Simulation summary

hydroxylated monoclinic HfO2(-111), with 2.3 terminal OH and 2.3 bridging OH per nm², band of the Hf-O stretch of OH bonded to Hf (mixed with the torsion of OH bonded to Hf; one mode per cell) at the reacting site before the step OH* + aniline → NHPh* + H2O, 1.3 nm² cell
functional: rev-vdW-DF2
mean internuclear distance r of the bonds taking part in the stretch: 2.050 Å

pristine (0001) face of beta-Si3N4, band of the C-H stretch of CH2 bonded to C and N (the highest in wavenumber of 3 such; 2 modes per cell) at the reacting site after the step Hf(NEtMe)4 → Hf(NEtMe)3* + NEtMe*, cell area 1.5 nm²
functional: rev-vdW-DF2
remark: the product may have lower forms
mean internuclear distance r of the bonds taking part in the stretch: 1.099 Å

α-cristobalite SiO2(101) with 4.9 single silanols per nm², band of the symmetric C-H stretch of CH3 bonded to O (2 modes per cell) at the reacting site after the step O-H* + SiPh(OMe)3 → O-SiPh(OMe)2* + MeOH, 1.6 nm² cell
functional: r2SCAN+rVV10
remark: the product may have lower forms
mean internuclear distance r of the bonds taking part in the stretch: 1.092 Å
Cartesian interatomic force constant along the bond: 30.1 eV/Å²

clean (100) face of silicon with p(2×2)-ordered buckled dimers, band of the Si-Si stretch of Si bonded to three C and Si (mixed with the motion of the slab's own bonds; one mode per cell) at the reacting site after the step SiMe3Cl → SiMe3* + Cl*, cell area 1.2 nm²
functional: rev-vdW-DF2
remark: the product may have lower forms
mean internuclear distance r of the bonds taking part in the stretch: 2.358 Å

uncovered (0001) face of ruthenium, band of the Ru-S stretch of S bonded to C and three Ru (mixed with the skeletal bend at Ru bonded to 9 Ru and S; skeletal bend at S bonded to C and three Ru; the higher in wavenumber of 2 such; one mode per cell) at the reacting site after the step EtSH → SEt* + H* (EtSH dissociates at a bond to H), cell area 1.0 nm²
functional: rev-vdW-DF2
remark: the product may have lower forms
mean internuclear distance r of the bonds taking part in the stretch: 2.308 Å

Ge(110) covered with hydrogen except at the reacting site, band of the antisymmetric Si-H stretch of SiH3 bonded to Ge (one mode per cell) at the reacting site before the step SiH3* → SiH* + H2(g) (at two bonded surface atoms (Ge-SiH3 and Ge-H)), cell area 1.4 nm²
functional: rev-vdW-DF2
mean internuclear distance r of the bonds taking part in the stretch: 1.497 Å

GaN(0001), with NH2 on three in four of the top Ga atoms and NH3 on the rest, band of the N-H stretch of hydrogen-bonded NH3 bonded to Ga (mixed with the N-H stretch of hydrogen-bonded NH2 bonded to Ga; the highest in wavenumber of 3 such; 3 modes per cell), 1.0 nm² cell
functional: rev-vdW-DF2
remark: the slab has an unscreened polarization field
mean internuclear distance r of the bonds taking part in the stretch: 1.035 Å

H:Si0.5Ge0.5(100)-2×1 with both atoms of every dimer singly H-terminated, band of the Si-H stretch of SiH bonded to three Ge (mixed with the Si-H stretch of SiH bonded to two Ge and Si; one mode per cell), cell area 1.2 nm²
functional: DFT-PBEsol
remark: one random arrangement of the alloy
mean internuclear distance r of the bonds taking part in the stretch: 1.506 Å

clean (0001) face of α-phase Al2O3, band of the Hf-Cl stretch of Cl bonded to Hf (one mode per cell) at the reacting site after the step HfCl4 → HfCl3* + Cl*, cell area 1.4 nm²
functional: r2SCAN+rVV10
remark: the product may have lower forms
mean internuclear distance r of the bonds taking part in the stretch: 2.319 Å
Cartesian interatomic force constant along the bond: 14.4 eV/Å²

uncovered (111) face of copper, band of the C-C stretch of CH bonded to two C (mixed with the bend of CH bonded to two C; the 3rd highest in wavenumber of 3 such; one mode per cell) at the reacting site after the step aniline → NHPh* + H* (aniline dissociates at a bond to H), cell area 0.9 nm²
functional: r2SCAN+rVV10
remark: the product may have lower forms
mean internuclear distance r of the bonds taking part in the stretch: 1.395 Å
Cartesian interatomic force constant along the bond: 31.3 eV/Å²
band composition (share of the assigned motion): 44 %

uncovered (110) face of molybdenum, band of the S-C stretch of CH2 bonded to C and S (mixed with the skeletal bend at Mo bonded to 10 Mo and S; one mode per cell) at the reacting site after the step EtSH → SEt* + H* (EtSH dissociates at a bond to H), cell area 1.1 nm²
functional: rev-vdW-DF2
remark: the product may have lower forms
mean internuclear distance r of the bonds taking part in the stretch: 1.862 Å

hydroxylated MgO(111), with 13.1 bridging OH per nm², band of the O-H stretch of weakly hydrogen-bonded OH bonded to three Mg and Mo (2 modes per cell) at the reacting site after the step O-H* + MoO2Cl2 → O-MoO2Cl* + HCl, cell area 0.9 nm²
functional: r2SCAN+rVV10
remark: the product may have lower forms
mean internuclear distance r of the bonds taking part in the stretch: 0.964 Å
Cartesian interatomic force constant along the bond: 48.2 eV/Å²
H···Cl hydrogen bond distance: 2.51 Å

hydroxylated (-111) face of monoclinic-phase ZrO2 with bridge-bonded OH at an areal density of 4.5 nm⁻², band of the O-H stretch of OH bonded to two Zr (the lower in wavenumber of 2 such; one mode per cell) at the reacting site after the step O-H* + HfCl4 → O-HfCl3* + HCl, cell area 1.3 nm²
functional: r2SCAN+rVV10
remark: the product may have lower forms
mean internuclear distance r of the bonds taking part in the stretch: 0.968 Å
Cartesian interatomic force constant along the bond: 47.2 eV/Å²

TiN(111), with a full layer of O in the places of the next N, band of the symmetric Ti-O stretch of O bonded to three Ti (mixed with the motion of the slab's own bonds; the 2nd highest in wavenumber of 3 such; 11 modes per cell), cell area 0.9 nm²
functional: DFT-PBEsol
remark: an idealized termination
mean internuclear distance r of the bonds taking part in the stretch: 1.959 Å